Calculated properties

crystal; symmetry; system; theory; remark; γ_surf [J/m²]; measured
Ca₃Sr₇; P-1, triclinic; (001) surface plane, 10.2 Å film; HSE12s; doubtful: it includes the strain energy of another functional's geometry; 0.44; -
Y₂Te₃ (yttrium(III) telluride); Fddd, orthorhombic; (001) surface plane, 6.4 Å film; r2SCAN+SOC; doubtful: it includes the strain energy of another functional's geometry; 0.45; -
RhNi3Al4; P4/mmm; (110) surface, 8.2 Å film; r2SCAN+rVV10; -; 2.04; -
RhCo3; P63/mmc; (0001) surface, 4.1 Å film; HSE03; doubtful: it includes the strain energy of another functional's geometry; 1.43; -
NaGeBiTe₃; P3m1, trigonal; (11-20) surface plane, 4.3 Å film; MACE-MPA-0 (machine-learned potential); -; 0.18; -
TiCsO₆I; P312, trigonal; (11-20) surface plane, 10.4 Å film; hybrid DFT (HSE06); -; 0.50; -
PdRhLaP₂; P4/nmm, tetragonal; (100) surface plane, 6.3 Å film; DFT-PBEsol; -; 1.38; -
Mg3ScNi4; P4/mmm; (110) surface, 4.4 Å film; DFT (r2SCAN); -; 1.28; -
SnGa₂Pt₇; I4/mmm, tetragonal; (100) surface plane, 8.1 Å film; hybrid DFT (HSE06); doubtful: it includes the strain energy of another functional's geometry; 1.67; -
PdIrGe; P4/nmm, tetragonal; (100) surface plane, 3.8 Å film; DFT (r2SCAN); -; 1.58; -
LiAlTe₂ (lithium aluminum telluride); I-42d, tetragonal; (110) surface plane, 11.2 Å film; DFT (LDA); doubtful: it includes the strain energy of another functional's geometry; 0.46; -
Pd₈Ta; I4/mmm, tetragonal; (100) surface plane, 12.4 Å film; BLYP; doubtful: it includes the strain energy of another functional's geometry; 1.24; -
Ba2IrNiZn6; R-3m; (11-20) surface, 9.9 Å film; r2SCAN+rVV10; doubtful: it includes the strain energy of another functional's geometry; 1.15; -
CaSrSb; I4/mmm, tetragonal; (100) surface plane, 7.2 Å film; r2SCAN+D3(BJ)+SOC; doubtful: it includes the strain energy of another functional's geometry; 0.84; -
Ba2SrPd; Immm; (010) surface, 12.1 Å film; r2SCAN+SOC; doubtful: it includes the strain energy of another functional's geometry; 0.38; -
Cu (copper); R-3m, rhombohedral; (10-11) surface plane, 10.8 Å film; rev-vdW-DF2; -; 1.63; Cu (Fm-3m): mean surface energy 1.67 J/m² (near melting point)
Al₄CuNi₅; P4/mmm, tetragonal; (110) surface plane, 6.1 Å film; DFT (r2SCAN); -; 1.77; -
ZrAsS; Immm, orthorhombic; (100) surface plane, 5.4 Å film; DFT (LDA); doubtful: it includes the strain energy of another functional's geometry; 1.28; -
MgSc3Pd2; P4/mmm; (110) surface, 11.9 Å film; DFT (LDA); doubtful: it includes the strain energy of another functional's geometry; 1.31; -
Zn₂Hg₂CdSe₅; I-4m2, tetragonal; (100) surface plane, 4.2 Å film; hybrid DFT (HSE06); -; 0.19; -
V8Cr; I4/mmm; (101) surface, 11.1 Å film; HISS; doubtful: it includes the strain energy of another functional's geometry; 2.74; -
Al₃CuFe₂; P4/mmm, tetragonal; (110) surface plane, 4.1 Å film; MACE-MPA-0 (machine-learned potential); -; 1.48; -
TlK₂Br₃; Immm, orthorhombic; (001) surface plane, 13.9 Å film; WC; doubtful: it includes the strain energy of another functional's geometry; 0.20; -
BiTl₅Se₄; C2/m, monoclinic; (100) surface plane, 8.4 Å film; DFT (r2SCAN); -; 0.12; -
InAlSbAs; P3m1; (11-20) surface, 4.3 Å film; PET-MAD-S 1.6+D3(BJ) (machine-learned potential); -; 0.59; -
RuTi₃Zr₂N₆; C2/m, monoclinic; (010) surface plane, 13.8 Å film; DFT (r2SCAN); -; 2.55; -
Zn₂AuBaSi; I4mm, tetragonal; (100) surface plane, 4.4 Å film; DFT (LDA); -; 1.24; -
GaNi₂Y₂; Immm, orthorhombic; (100) surface plane, 6.2 Å film; DFT (r2SCAN); -; 1.44; -
Lu₂S₂Te; Immm, orthorhombic; (010) surface plane, 5.2 Å film; DFT-PBEsol; -; 0.41; -
TaCs₂F₂Br₄; C2/m, monoclinic; (110) surface plane, 18.3 Å film; DFT-PBEsol; -; 0.06; -
Ga₅P₂Sb₃; Imm2, orthorhombic; (100) surface plane, 6.2 Å film; r2SCAN+SOC; doubtful: it includes the strain energy of another functional's geometry; 0.66; -
GaPd₇As₂; I4/mmm, tetragonal; (100) surface plane, 7.9 Å film; DFT (r2SCAN); -; 1.08; -